Computed values

Q: What does PBEsol give for a (110) slab of L10 FePt (7.6 Å film) (remark: doubtful)?
A: The spin polarisation in the vicinity of the Fermi level is -51.45 %.

Task: estimate the PBEsol result for a (001) slab of B1 ZrN (11.4 Å film).
Answer: DOS within ~0.2 eV of EF 0.330 states/eV per atom